Calculated properties

Calculations on Ge2S2SeTe [P3m1] with vdW-DF3-opt2 yield an E_f of -0.17 eV per atom.
Calculations on B3N2P [Imm2] ((100) plane strained biaxially by -1%) with r²SCAN yield an energy difference ΔE with respect to the unstrained lattice of 3.926 meV/atom and an average in-plane stress (tensile positive) of -7.845 GPa.
Calculations on Be2Hg2ZnS5 [I-4m2] (uniaxial [110] strain of -3.6%, laterally clamped) with GGA-PBEsol yield a lowest q = 0 optical phonon frequency ν_opt (minus sign if imaginary) of 19.23 cm^-1.
Calculations on Rb2AuBi [Cmcm] with DD-PBE0 yield a calculated energy gap of 1.38 eV.
With DFT-LDA, we obtain for BiSeBr (bismuth selenobromide) [P21/m] (strained +1.12% in shear between [010] and [100]) an energy difference ΔE with respect to the unstrained lattice of 0.087 meV/atom and a shearing stress of 0.081 GPa.
With r²SCAN, we obtain for Cs2SeF4Cl2 [I4/m] a mean atomic volume of 29.0 Å³ per atom.
With PET-MAD-S 1.6 (machine-learned potential), we obtain for Nb [Fddd] (remark: without LO-TO splitting) a top zone-centre optical mode of 196 cm^-1.
With PBEsol+DMFT, we obtain for Sr2RuGa [R3m] a largest long-lived d-shell local moment in the paramagnetic state of 0.105 Bohr magnetons, a largest instantaneous d-shell moment m_inst of 1.379 Bohr magnetons and a m*/m_band of 1.090.